Calculated properties

Calculations on orthorhombic Cs3AuCl2 (Immm) with r2SCAN+rVV10 yield a principal EFG component V_zz at the Cl site of 0.15 ×10²¹ V/m², an EFG asymmetry parameter η at the Cl site of 0.57, a size of the Cl NMR quadrupolar coupling C_Q of 0.297 MHz and a max. NQR freq. (Cl) of 0.156 MHz.

With r²SCAN, we obtain for monoclinic Sr4IrBi (C2/c) a calculated bandgap energy of 0.00 eV.